Crystal	Space group	Functional	Remark	Width of the stable potential window against lithium [V]
cesium lithium chloride Cs2LiCl3	Pnma, #62	PBE0	the crystal is unstable	3.85
rubidium lithium chloride RbLiCl2	Cmcm, #63	r2SCAN0	-	4.16